First-principles data

At the HSE06 ΔSCF on r2SCAN+rVV10 geometries level, a C atom (bonded to 2 O and C) of intact adsorbed EtCOOH on amorphous Al2O3 with 7.2 OH per nm² (coverage 0.90 per nm²) (remark: not checked against measurements; one small patch, and a learned potential made the glass; the surface is metastable, as it has a lower form; less sure, as electrons probably drifted into a level that the hole pulls down) shows a core-level C 1s binding-energy shift (relative to C bonded to 2 O and C in gaseous EtCOOH) of 0.05 eV.

At the HSE06 ΔSCF on r2SCAN+rVV10 geometries level, a C atom (bonded to H and 2 N) of intact adsorbed imidazole on hydroxylated monoclinic HfO<sub>2</sub>(-111) surface (2.3 terminal OH/nm², 2.3 bridging OH/nm²) (coverage 0.76 per nm²) (remark: not checked against measurements) shows a core-level C 1s binding-energy shift (relative to C bonded to H and 2 N in gaseous imidazole) of 0.39 eV.

According to HSE06 ΔSCF on r2SCAN+rVV10 geometries, a C atom (in C6H16HfN2; bonded to 3 H and N; one of 2 alike) of the adsorbed product of the step O-H* + O-Hf(NEtMe)3* → (O)2Hf(NEtMe)2* + HNEtMe (earlier: Hf(NEtMe)4 binds at O-H and loses NEtMe as HNEtMe) on (101) face of alpha-cristobalite SiO<sub>2</sub> carrying 4.9 hydroxyls per square nanometre as single silanols (coverage 0.61 per nm²) (remark: not checked against measurements; the product may have lower forms) has a C 1s core-level shift relative to C bonded to 3 H and one N in gas-phase Hf(NEtMe)4 of 0.48 eV.

According to PBEsol ΔSCF on r2SCAN+rVV10 geometries, a C atom (bonded to 3 C and Ru; one of 2 alike) of intact adsorbed Ru(EtCp)2 on bare (111)-oriented iridium surface (coverage 0.98 per nm²) (remark: not checked against measurements; partly dissociated, with a bond stretched by over 18%; at best metastable, as a reacted form is lower; the hole is probably overscreened in this small cell; a charge-transfer final state, so the main line may lie higher) has a core-level C 1s binding-energy shift (relative to C bonded to 3 C and Ru in gaseous Ru(EtCp)2, after adding the adsorbate-free surface's work function) of 0.92 eV.

According to RPBE ΔSCF on r2SCAN+rVV10 geometries, a C atom (bonded to 3 H and C) of intact adsorbed acetylacetone (enol) on bare (110)-oriented molybdenum surface (coverage 0.89 per nm²) (remark: not checked against measurements) has a core-level C 1s binding-energy shift (relative to C bonded to 3 H and C in gaseous Hacac, 1.50 Å from its heavy neighbour, after adding the adsorbate-free surface's work function) of -1.35 eV.

According to PBEsol ΔSCF on r2SCAN+rVV10 geometries, a C atom (bonded to 3 H and C; one of 3 alike) of intact adsorbed (2,4-dimethylpentadienyl)(ethylcyclopentadienyl)ruthenium on Ru(0001) slab with an ordered (2×2) overlayer of O adatoms in threefold hcp positions (¼ monolayer) (coverage 0.99 per nm²) (remark: not checked against measurements; the hole is probably overscreened in this small cell) has a core-level C 1s binding-energy shift (relative to C bonded to 3 H and C in gaseous Ru(EtCp)(dmpd), 1.51 Å from its heavy neighbour, after adding the adsorbate-free surface's work function) of -0.19 eV.

At the HSE06 ΔSCF on r2SCAN+rVV10 geometries level, a C atom (in C6H19N3Sn; bonded to 3 H and N; one of 6 alike) of reacted Sn(NMe2)4 (split into C6H19N3Sn (with H from the slab, on Si) and C2H6N (on Si)) on Si(100)-2×1 surface saturated with H–Si–Si–OH dimers, all oriented the same way within a row (coverage 0.85 per nm²) (remark: not checked against measurements; other products may be lower) shows a XPS chemical shift of C 1s relative to carbon bonded to 3 H and N in gaseous tetrakis(dimethylamino)tin of -0.42 eV.

According to r2SCAN ΔSCF on r2SCAN+rVV10 geometries, a C atom (in C2H6N; bonded to 3 H and N; 1.5 Å above the adsorbate-free surface's top heavy atom) of the adsorbed product of the step SiMe3(NMe2) → SiMe3* + NMe2* on bare monoclinic ZrO2(-111) (coverage 0.75 per nm²) (remark: not checked against measurements; the product may have lower forms) has a C 1s core-level shift (CLS) from the C site with 3 H and one N as nearest neighbors in an isolated DMATMS molecule of -1.21 eV, an initial-state component of the C 1s chemical shift with respect to C with one N and 3 H neighbours in N,N-dimethyltrimethylsilylamine vapour of 0.22 eV and a C 1s XPS shift, final-state part (ref. C bonded to 3 H and 1 N in SiMe3(NMe2) gas) of -1.43 eV.